With rev-vdW-DF2, we obtain for SiF2 adsorbed on bare Ir(111) (coverage 0.98 per nm², intact) (remark: the same calculation in r2SCAN+rVV10 missed its lab check) an adsorption energy (negative if bound) of -3.06 eV.
Calculations on a Ga atom (bonded to 4 O; 3.67 Å from the defect) at interstitial H (charge -1; as a hydroxyl; nearest metals Ga at 2.4 Å, Ga at 2.4 Å, Ga at 2.8 Å, Ga at 3.0 Å and Ga at 3.3 Å) in amorphous Ga2O3 with r2SCAN meta-GGA (remark: not checked against measurements; a learned potential made the glass; metals trap two of the electrons, and in HSE06 such forms are almost never as stable as charge +1; includes a lasting rearrangement of the glass; without the cell's charged background, about 0.2 eV higher per unit of positive charge; with the core hole its sign may differ) yield an initial-state Ga 1s core-level binding energy shift relative to the Ga average in the defect-free film of 0.11 eV and an initial-state ΔBE(Ga 1s) vs. the same atom without the defect of 0.17 eV.
Calculations on (Al, Ge)-codoped ZrO2 in the antipolar Pbca structure (6.25% and 3.12% cation substitution, respectively, with compensating vacancies at 1.56% of O sites) (unstressed, disorder represented by a single Zr29Al2GeO63 quasirandom cell) with GGA-PBEsol (remark: not checked against measurements) yield a shortest lattice parameter of the pseudocubic cell of 5.006 Å, a middle pseudocubic lattice parameter of 5.038 Å and a max(a_pc, b_pc, c_pc) of 5.210 Å.
With r2SCAN+rVV10, we obtain for the reaction Zn(HCOO)2* → Zn vacancy + Zn(HCOO)2(g) at a top Zn atom (originally bonded to 5 F) on ZnF2(110) (1.65 nm² cell) (remark: not checked against measurements; a state may be metastable) an energy change on desorption of the etch product of 4.29 eV.
Calculations on Pd4S [P-421c] (r2SCAN structure) with LAK + Boltzmann transport with a constant mean free path (remark: the same calculation in r2SCAN missed its lab check; the mean Hall coefficient's sign depends on the scattering that is assumed) yield a low-field ordinary Hall constant at 295 K for a field applied along the a direction (positive if hole-like) of 2.28 ×10⁻¹⁰ m³/C, a low-field ordinary Hall coefficient R_H at 295 K for B ∥ c of -0.376 ×10⁻¹⁰ m³/C and an orientationally averaged weak-field ordinary Hall coefficient at 295 K of 1.40 ×10⁻¹⁰ m³/C.
With r2SCAN + spin-orbit coupling, we obtain for BaPt2 [Fd-3m] (r2SCAN structure) a product of bulk resistivity and electron mean free path, ρ₀λ, for constant mean free path of 20.4 ×10⁻¹⁶ Ω m².
Calculations on the reaction SiH3Cl(g) → SiH3* + Cl* (dissociative adsorption) at the two atoms of one dimer (bare Si and bare Si) on otherwise Cl-covered Si(001)-2×1 (2.36 nm² cell) with r2SCAN+rVV10 (remark: not checked against measurements) yield an adsorption energy prior to reaction (negative values indicate binding) of -0.68 eV and a reaction energy relative to the separated reactants of -2.42 eV.
With r2SCAN+rVV10, we obtain for a free-standing (100) slab of nonpolar orthorhombic (Pbcn) Hf0.5Zr0.5O2 with 6 cation layers (Miller indices referred to a 4.9 × 5.7 × 5.2 Å cell, alternating Hf and Zr planes, under -3% biaxial strain, clean surfaces) (remark: not checked against measurements; the film left that phase as it relaxed, and what it became depends on the search) an average bond length in cation layer 1 from the surface (averaged over both surfaces) of 2.080 Å, an average bond length in cation layer 2 from the surface (averaged over both surfaces) of 2.130 Å and an average bond length in cation layer 3 from the surface (averaged over both surfaces) of 2.134 Å.
Calculations on the reaction 1/2 O2(g) → O(surface) on W(110) surface carrying 4.7 adsorbed oxygen atoms per nm², with no termination before adsorption (lateral cell area of 0.85 nm²) with rev-vdW-DF2//r2SCAN+rVV10 (remark: r2SCAN+rVV10 missed its lab check) yield a coverage-averaged reaction energy, 0 → this coverage of -4.35 eV and an incremental reaction energy, averaged from 3.5 per nm² up to this coverage of -4.24 eV.
With r2SCAN+rVV10//rev-vdW-DF2, we obtain for Al(CH3)2/NiAl(110) (Al/Ni termination, Cp precoverage 3.7 nm⁻²) (simulation cell of 1.64 nm² in the surface plane) (remark: the same calculation in rev-vdW-DF2 missed its lab check on clean surfaces; an adsorbed state may be short-lived) a formation energy referenced to solid Al and gas-phase CH4 and H2 of 1.00 eV.
Calculations on an As_i center in rutile MgF2 with G0W0@r2SCAN + r2SCAN relaxation energies (remark: a lower state may be missing; an unsure finite-size correction; the host's gap may be too narrow; not converged with the cell's size; not checked against measurements) yield an E(+2/+3) - E_VBM of 4.96 eV, an E(+1/+2) - E_VBM of 6.33 eV and an E(−3/−2) - E_VBM of 10.57 eV.
With r2SCAN + Boltzmann transport with a constant relaxation time, we obtain for L21 Ru2NbAl (r2SCAN-relaxed structure) (remark: this method missed its lab check on Hall coefficients for a constant mean free path; its Fermi surface is small, so slight doping could change this greatly; it has a gap, or nearly one, in some functional, so may be no metal) a weak-field ordinary Hall coefficient at 295 K of -45.4 ×10⁻¹⁰ m³/C.